1. monoclinic In5P4Sb (space group No. 8), (010) surface, 4.2 Å film: HSE06 hybrid DFT computed energy gap 2.32 eV
2. rutile ruthenium dioxide, cobalt replacing ruthenium, 12.5% Co: r2SCAN meta-GGA lattice parameter a 4.457 Å, cell length c 3.072 Å, mean distance between the dopant and its 6 nearest neighbours 1.918 Å, relative change in volume per atom -2.109 %
3. tetragonal cadmium diarsenide (space group No. 98), calcium replacing cadmium, 1 in 16: DFT-LDA (remark: doubtful: it includes the strain energy of another functional's geometry) substitution energy -1.90 eV
4. tetragonal In2BaSb (space group No. 99), neutral indium on the barium site, 32-atom cell, from the pure elements: r2SCAN meta-GGA E_f 2.71 eV
5. cubic AlZnRhIr (space group No. 216): DFT (PBEsol) cell volume per atom 13.3 Å3/atom
6. monoclinic Ga2Ba4O (space group No. 11): r2SCAN meta-GGA N(E) within ~0.4 eV of EF 0.710 states/eV per atom
7. monoclinic W2S3Te (space group No. 12), sheet, 2 layers: GW (G0W0 from r2SCAN) computed direct gap Eg,dir 2.210 eV
8. pyrite-type palladium pernitride, sulfur replacing nitrogen, 1 in 32: HSE06 hybrid DFT computed energy gap between occupied and unoccupied states 0.000 eV